{"compound": "Ta2WCN2", "space_group": "Amm2, orthorhombic", "method": "DFT-HSE06", "electronic DOS in a window of about ±0.2 eV centered on the Fermi energy [states/eV per atom]": 0.042}
{"compound": "Pd6InSb", "space_group": "P-6m2, hexagonal", "method": "DFT (LDA)", "remark": "doubtful: it includes the strain energy of another functional's geometry", "E_form [eV/atom]": -0.41}
{"compound": "Ba3As2O8", "space_group": "R-3m, rhombohedral", "method": "MACE-MPA-0 (machine-learned potential)", "E_form [eV/atom]": -2.42, "experiment": "formation enthalpy = -3421.7 kJ/mol (298.15 K)"}
{"compound": "ZrGeSb", "space_group": "P4/nmm, tetragonal", "system": "-1% [001] uniaxial strain", "method": "HISS", "remark": "without LO-TO splitting", "top zone-centre optical mode [cm-1]": 230}